compound & system & method & remark & result \\
\hline
HfO₂(1̄11) (monoclinic, hydroxylated, 2.3 terminal OH nm⁻² + 2.3 bridging OH nm⁻²) & O atom (bonded to Mo) of intact adsorbed MoOCl4, coverage 0.76 per nm² & HSE06 ΔSCF on r2SCAN+rVV10 geometries & its lab check passed, but had no case like this; partly dissociated, with a bond stretched by over 18%; a bond of the surface opens; less sure, as electrons probably drifted into a level that the hole pulls down & O 1s core ionization energy (relative to the vacuum level of the surface with no adsorbate, calibrated using one experimental peak) 536.93 eV; binding energy offset of the oxygen 1s photoemission peak from the substrate's own peak 1.74 eV \\
(101) surface of α-cristobalite SiO₂ with a single-silanol density of 4.9 nm⁻² & surface O atom (bonded to Si, and to Al of the adsorbate; 0.3 Å below the adsorbate-free surface's top heavy atom) beside the adsorbed product of the step O-AlMe2* + NH3 → O-AlMe(NH2)* + CH4 (earlier: AlMe3 monomer binds at O-H and loses Me as CH4), coverage 0.61 per nm² & HSE06 ΔSCF on r2SCAN+rVV10 geometries & its lab check passed, but had no case like this; the product may have lower forms & O 1s core ionization energy (relative to the vacuum level of the surface with no adsorbate, calibrated using one experimental peak) 536.66 eV; binding energy offset of the oxygen 1s photoemission peak from the substrate's own peak -1.29 eV \\
hydroxylated α-Al₂O₃(0001) termination with 15.3 μ-OH/nm² & surface O atom (bonded to H and 2 Al, and to Zn of the adsorbate; donating 2 H bonds to O; level with the adsorbate-free surface's top heavy atom; one of 2 alike) beside intact adsorbed ZnCl2, coverage 0.73 per nm² & r2SCAN ΔSCF on r2SCAN+rVV10 geometries & its lab check passed, but had no case like this & O 1s core ionization energy (relative to the vacuum level of the surface with no adsorbate, calibrated using one experimental peak) 536.00 eV; binding energy offset of the oxygen 1s photoemission peak from the substrate's own peak 1.76 eV; ΔBE_initial(O 1s) vs. substrate peak 1.31 eV; O 1s final-state shift vs. the substrate line 0.45 eV \\
Ru/a-HfO₂/Ru junction with (0001)-oriented electrodes & O atom (bonded to 2 Hf at 1.96 to 2.03 Å with an angle of 112°; 4.9 Å into the amorphous HfO2 from the electrode's outer plane) in a stack & r2SCAN ΔSCF & atoms' shifts narrowly missed their lab check; one small model of the interface; the stack has a lower, rebuilt form; the oxide's binding energies are probably too high & O 1s binding energy relative to the Fermi level, calibrated to one measured line 529.40 eV \\
(2×2) phase of fcc-site O on Ir(111) at 1/4 ML coverage & surface O atom (bonded to 3 Ir, and to Si of the adsorbate; 0.2 Å above the adsorbate-free surface's top heavy atom) beside reacted SiMe3Cl (split into C3H9Si (on O) and Cl (on Ir)), coverage 0.98 per nm² & RPBE ΔSCF on r2SCAN+rVV10 geometries & its lab check passed, but had no case like this; other products may be lower & O 1s binding energy (referenced to the Fermi level, calibrated to one measured line) 530.66 eV \\
Mo(110), with half a layer of O in threefold hollows (2×1) & O atom (bonded to C and Hf, and to 2 Mo of the surface) of intact adsorbed Hf(OMe)4, coverage 0.89 per nm² & PBEsol ΔSCF on r2SCAN+rVV10 geometries & its lab check passed, but had no case like this & O 1s binding energy (referenced to the Fermi level, calibrated to one measured line) 531.60 eV \\
amorphous InGaZnO₄ with 6.9 OH groups/nm² & surface O atom (bonded to 2 H and Zn; donating an H bond to Cl, donating 2 H bonds to O; 0.2 Å below the adsorbate-free surface's top heavy atom) beside reacted ClF3 (split into ClF2O (with O from the slab, on In) and F (on In)), coverage 0.86 per nm² & HSE06 ΔSCF on r2SCAN+rVV10 geometries & its lab check passed, but had no case like this; one small patch, and a learned potential made the glass; the surface is metastable, as it has a lower form; other products may be lower & O 1s core ionization energy (relative to the vacuum level of the surface with no adsorbate, calibrated using one experimental peak) 538.11 eV; binding energy offset of the oxygen 1s photoemission peak from the substrate's own peak 3.58 eV \\
uncovered (111) face of In₂O₃ in its bixbyite form & surface O atom (bonded to 3 In; level with the surface's top heavy atom; one of 3 alike) & HSE06 ΔSCF on r2SCAN+rVV10 geometries & - & O 1s XPS binding energy on the vacuum scale with single-line experimental calibration 534.05 eV; binding energy offset of the oxygen 1s photoemission peak from the substrate's own peak -0.85 eV \\
bare RuAl(110) & O atom (bonded to C, and to Al and Ru of the surface) of intact adsorbed CF3COOH, coverage 1.00 per nm² & RPBE ΔSCF on r2SCAN+rVV10 geometries & its lab check passed, but had no case like this & O 1s binding energy (referenced to the Fermi level, calibrated to one measured line) 531.38 eV \\
pristine p(2×2)-reconstructed Si(100) with buckled dimers & O atom (bonded to C; one of 2 alike) of intact adsorbed CoCp(CO)2, coverage 0.85 per nm² & r2SCAN ΔSCF on r2SCAN+rVV10 geometries & its lab check passed, but had no case like this; partly dissociated, with a bond stretched by over 18%; less sure, as electrons probably drifted into a level that the hole pulls down & O 1s core ionization energy (relative to the vacuum level of the surface with no adsorbate, calibrated using one experimental peak) 538.49 eV \\